tetragonal ZrTa$_2$N (100) surface [P4/nmm], 8.2 Å film
functional: r²SCAN
density of states within about 0.2 eV of the Fermi level: 0.741 states/eV per atom

hexagonal CaAu$_3$Zn$_3$ (0001) surface [P6$_3$/m], 8.4 Å film
functional: r²SCAN
density of states within about 0.2 eV of the Fermi level: 0.369 states/eV per atom

tetragonal Sc$_4$In$_2$O (001) surface [I4/mmm], 7.5 Å film
functional: r2SCAN+D3(BJ)-ATM
density of states within about 0.2 eV of the Fermi level: 0.441 states/eV per atom

hexagonal Fe$_3$Pt (0001) surface [P6$_3$/mmc], 6.4 Å film
functional: GGA-PBEsol
density of states within about 0.2 eV of the Fermi level: 1.192 states/eV per atom
spin polarisation near the Fermi level: -59.90 %
largest spin moment on one atom: 2.838 μB

tetragonal TaIr$_4$Al$_5$ [P4/mmm]
functional: SCAN+rVV10
density of states within about 0.2 eV of the Fermi level: 0.196 states/eV per atom

orthorhombic LiO$_3$ (100) surface [Imm2], 6.8 Å film
functional: r²SCAN
density of states within about 0.2 eV of the Fermi level: 0.409 states/eV per atom

TaMoSi, slab model of the (010) surface, about 12 Å thick ({100} on the underlying tetragonal axes)
functional: HSE06
density of states within about 0.2 eV of the Fermi level: 0.439 states/eV per atom

hexagonal MnFeSi (10$\bar{1}$0) surface [P$\bar{6}$2m], 10.9 Å film
functional: HSEsol
density of states within about 0.2 eV of the Fermi level: 0.276 states/eV per atom
spin polarisation near the Fermi level: -30.70 %
largest spin moment on one atom: 3.822 μB

hexagonal ScVB$_4$ (11$\bar{2}$0) surface [P6/mmm], 9.1 Å film
functional: OFR2
density of states within about 0.2 eV of the Fermi level: 0.312 states/eV per atom

SrAu$_2$Al$_2$, slab model of the (100) surface, about 9 Å thick (on the ordered crystal's own axes), with In for the outermost Al
functional: HSE06
density of states within about 0.2 eV of the Fermi level: 0.494 states/eV per atom

LuIrSn [P-62m], (10-10) surface, 6.4 Å film
functional: HSE06
density of states within about 0.2 eV of the Fermi level: 0.722 states/eV per atom

monoclinic Sc$_5$GeTe$_5$ (100) surface [C2/m], 12.1 Å film
functional: LDA
density of states within about 0.2 eV of the Fermi level: 0.436 states/eV per atom